First-principles data

rhombohedral Zr₂CSe (No. 166), W(Zr) defect, site fraction 1/14
functional: PET-OMAD-S (machine-learned potential)
substitution energy: 2.76 eV

monoclinic Li₃AlGa₂S₃Se₃(010) (No. 8), 16.5 Å thick layer
functional: DFT (PBEsol)
IP: 5.41 eV

tetragonal MgZnO₂(001) (No. 141), 6.4 Å thick layer
functional: PBE0@PBE
electron affinity: 2.49 eV

vacancy-ordered double perovskite Rb2TiCl6 (Fm-3m), Sb substituting for Ti, 1 in 4
functional: WC
remark: doubtful: it includes the strain energy of another functional's geometry
substitution energy: 4.41 eV